DFT results

Task: estimate the LAK on r²SCAN geometries result for an In atom (bonded to 5 O; 3.00 Å from the defect) at an O vacancy holding one H (charge -1; as H on metal; the missing O was bonded to 2 Ga and 1 Zn; nearest metals Zn at 1.5 Å, Ga at 1.7 Å, Ga at 2.1 Å, In at 3.3 Å and In at 3.8 Å) in amorphous InGaZnO4 of low density (5.24 g/cm³) (remark: such values missed their lab check, which had only other elements; a learned potential made the glass; metals trap two of the electrons, and in HSE06 such forms are almost never as stable as charge +1; the sign means little, as η is near 1).
Answer: quadrupole coupling C_Q of ¹¹⁵In -240 MHz

Q: What does r²SCAN give for an In atom (neighbours O at 2.08, 2.18, 2.20, 2.31 and 2.34 Å; H at 1.81 Å; nearest metal Ga at 3.10 Å; 1.81 Å from the defect) at an O vacancy holding one H (charge +1; as H on metal; the missing O was bonded to 3 In; nearest metals In at 2.0 Å, In at 2.2 Å, In at 2.5 Å, Ga at 3.4 Å and In at 3.4 Å) in amorphous In-Ga mixed oxide with a molar In-to-Ga ratio of 1:1 (remark: such values missed their lab check, which had only other elements; a learned potential made the glass)?
A: The quadrupole coupling C_Q of ¹¹⁵In is -206 MHz and the field-gradient asymmetry η is 0.54.

Task: estimate the r²SCAN result for an In atom (bonded to 5 O; 3.62 Å from the defect) at an O vacancy holding one H (charge -1; as H on metal; the missing O was bonded to 2 In and 1 Ga; nearest metals Ga at 2.0 Å, In at 2.7 Å, In at 3.0 Å, In at 3.1 Å and In at 3.4 Å) in amorphous oxide with a metal composition of In:Ga:Zn = 10:1:1 (remark: such values missed their lab check, which had only other elements; a learned potential made the glass; it may ionize in a larger cell; metals trap two of the electrons, and in HSE06 such forms are almost never as stable as charge +1; includes a lasting rearrangement of the glass).
Answer: quadrupole coupling C_Q of ¹¹⁵In 157 MHz and field-gradient asymmetry η 0.50

Task: estimate the LAK on r²SCAN geometries result for an In atom (neighbours O at 2.08, 2.17, 2.24, 2.30 and 2.62 Å; H at 1.81 Å; nearest metal In at 3.21 Å; 1.81 Å from the defect) at an O vacancy holding one H (charge +1; as H on metal; the missing O was bonded to 4 In; nearest metals In at 2.0 Å, In at 2.5 Å, In at 2.6 Å, In at 3.0 Å and In at 3.7 Å) in am-In2O3 (remark: such values missed their lab check, which had only other elements; a learned potential made the glass).
Answer: quadrupole coupling C_Q of ¹¹⁵In 268 MHz and field-gradient asymmetry η 0.68

Task: estimate the HSE06 on r²SCAN geometries result for an In atom (bonded to 5 O; 3.80 Å from the defect) at an O vacancy holding one H (charge -1; as H on metal; the missing O was bonded to 1 In and 3 Zn; nearest metals Ga at 1.5 Å, In at 1.8 Å, Zn at 2.5 Å, Zn at 2.6 Å and Zn at 3.3 Å) in amorphous oxide with a metal composition of In:Ga:Zn = 1:1:4 (remark: such values missed their lab check, which had only other elements; a learned potential made the glass; metals trap two of the electrons, and in HSE06 such forms are almost never as stable as charge +1).
Answer: quadrupole coupling C_Q of ¹¹⁵In -55 MHz

Task: estimate the LAK on r²SCAN geometries result for an In atom (bonded to 6 O; 3.77 Å from the defect) at an O vacancy (charge 0; the missing O was bonded to 4 In; nearest metals In at 2.0 Å, In at 2.1 Å, In at 2.3 Å, In at 2.4 Å and In at 3.5 Å) in amorphous In-Zn mixed oxide with a molar In-to-Zn ratio of 5:1 (remark: such values missed their lab check, which had only other elements; a learned potential made the glass; it may ionize in a larger cell).
Answer: quadrupole coupling C_Q of ¹¹⁵In -109 MHz

Task: estimate the HSE06 on r²SCAN geometries result for an In atom (bonded to 6 O at 2.12 to 2.41 Å) in amorphous oxide with a metal composition of In:Ga:Zn = 2:1:1 (quenched sample no. 4, free of defects) (remark: such values missed their lab check, which had only other elements; a learned potential made the glass; the sign means little, as η is near 1).
Answer: quadrupole coupling C_Q of ¹¹⁵In 138 MHz

Task: estimate the LAK on r²SCAN geometries result for an In atom (bonded to 6 O; to 5 O without the defect; 3.27 Å from the defect) at interstitial H (charge -1; as H on metal; nearest metals Ga at 1.6 Å, Zn at 2.1 Å, In at 3.1 Å, Zn at 3.2 Å and In at 3.3 Å) in amorphous oxide with a metal composition of In:Ga:Zn = 3:1:2 (remark: such values missed their lab check, which had only other elements; a learned potential made the glass; usually not the lowest form at this charge; includes a lasting rearrangement of the glass).
Answer: quadrupole coupling C_Q of ¹¹⁵In -165 MHz